[DFT (r2SCAN)] FrAsBrF3 in C2/m: francium electric field gradient (Vzz) = -8.78 ×10²¹ V/m², francium electric field gradient (EFG) asymmetry parameter = 0.96, arsenic electric field gradient (Vzz) = -25.0 ×10²¹ V/m², arsenic electric field gradient (EFG) asymmetry parameter = 0.05, modulus of the arsenic nuclear quadrupole coupling e²Qq/h = 188 MHz, highest-frequency As NQR line = 94.1 MHz
[DFT (r2SCAN)] Al₂NiTa₆ in #189: mean imaginary part of the interband dielectric function from 800 to 2500 nm = 33